Calculated properties

SiHMe3 adsorbed on Si(100)-(2×1), with one F on each dimer atom, coverage 0.85 per nm², intact / HSE06-D3//r2SCAN+rVV10 (remark: not checked against measurements; at best metastable, as a reacted form is lower in r2SCAN+rVV10) / E_ad (negative values indicate attraction to the surface): -0.46 eV
CH3CH2CH2CH3/HfSi(210) (Si termination, lattice parameters b < c < a) / optB88-vdW//rev-vdW-DF2 (remark: the same calculation in rev-vdW-DF2 missed its lab check) / adsorption energy, with more negative values meaning stronger binding: -0.61 eV / formation energy (reference species: CH4(g), H2(g)): 1.34 eV
EtCOOH adsorbed on Mo(110), with half a layer of O in threefold hollows (2×1), coverage 0.89 per nm², intact / rev-vdW-DF2 (remark: not checked against measurements) / E_ad (negative values indicate attraction to the surface): -1.35 eV
atomic Cl adsorbed on chlorinated α-Al2O3(0001), with 5.1 terminal Cl and 5.1 bridging OH per nm², coverage 0.73 per nm² / r2SCAN+rVV10 (remark: not checked against measurements) / E_ad (negative values indicate attraction to the surface): -0.85 eV / E_ad referenced to 0.5 Cl2: 0.46 eV
SiHMe3 adsorbed on fluorinated monoclinic HfO2(001), with 7.6 bridging F per nm², coverage 0.95 per nm², intact / RPBE-D3//r2SCAN+rVV10 (remark: not checked against measurements; one of several forms of this termination; the surface is metastable, as it has a lower form) / E_ad (negative values indicate attraction to the surface): -0.76 eV
Mo(NMe2)4 adsorbed on amorphous SiO2 with 4.1 Si-CH3 per nm², coverage 0.69 per nm², intact / HSE06-D3//r2SCAN+rVV10 (remark: not checked against measurements; one small patch, and a learned potential made the glass) / E_ad (negative values indicate attraction to the surface): -0.81 eV
1,2,4-triazole adsorbed on diamond(100)-(2×1), with one H on each dimer atom, coverage 0.99 per nm², intact / r2SCAN+rVV10 (remark: not checked against measurements) / E_ad (negative values indicate attraction to the surface): -0.34 eV
benzotriazole adsorbed on amorphous Si3N4 with 4.3 NH2 and 4.3 NH per nm², coverage 0.86 per nm², intact / HSE06-D3//r2SCAN+rVV10 (remark: not checked against measurements; one small patch, and a learned potential made the glass; the surface is metastable, as it has a lower form) / E_ad (negative values indicate attraction to the surface): -1.16 eV
SiF4 on the bare surface of amorphous InGaZnO4, coverage 0.86 per nm², intact / HSE06-D3//r2SCAN+rVV10 (remark: not checked against measurements; one small patch, and a learned potential made the glass) / E_ad (negative values indicate attraction to the surface): -1.80 eV
Ru(cymene)(chd) adsorbed on Ru(0001), chd: 1,3-cyclohexadiene, cymene: p-cymene / r2SCAN+rVV10//rev-vdW-DF2 (remark: the same calculation in rev-vdW-DF2 missed its lab check) / adsorption energy, with more negative values meaning stronger binding: -2.34 eV / E_form (ref. Ru(s), CH4(g), H2(g)): 15.53 eV
CO2(ads) on clean Rh(111), coverage 1.01 per nm², intact / r2SCAN+rVV10 (remark: this method missed its lab check) / E_ad (negative values indicate attraction to the surface): -0.33 eV
AlH3(N(CH3)3) adsorbed on Al/Ni-terminated NiAl(110) precovered with 2.4 acac per nm², 1.64 nm² cell, acac: acetylacetonate / rev-vdW-DF2 (remark: this method missed its lab check on clean surfaces) / adsorption energy, with more negative values meaning stronger binding: -1.79 eV
Zr(NEtMe)4 adsorbed on a free monolayer of MoS2, coverage 0.72 per nm², intact / ωB97M-V//r2SCAN+rVV10 (remark: not checked against measurements) / E_ad (negative values indicate attraction to the surface): -1.10 eV
cyclo[CH2CH2CH2CHCH](ads) on TaSi2(10-12), Si-terminated / r2SCAN+rVV10//rev-vdW-DF2 (remark: the same calculation in rev-vdW-DF2 missed its lab check) / adsorption energy, with more negative values meaning stronger binding: -1.24 eV / formation energy (reference species: CH4(g), H2(g)): 4.19 eV
H2O adsorption on SH- and H-covered Ge(100)-2×1, one SH and one H per dimer, all SH on the same side of the row, coverage 0.78 per nm², intact / RPBE-D3//r2SCAN+rVV10 (remark: not checked against measurements) / E_ad (negative values indicate attraction to the surface): -0.36 eV
NH3 on hydroxylated SrO-terminated tetragonal SrTiO3(001) with 3.3 μ2-OH (Sr–OH–Sr) and 3.3 lattice OH per nm², coverage 0.83 per nm², intact / HSE06-D3//r2SCAN+rVV10 (remark: not checked against measurements; the real surface's reconstruction is left out; the surface is metastable, as it has a lower form) / E_ad (negative values indicate attraction to the surface): -0.66 eV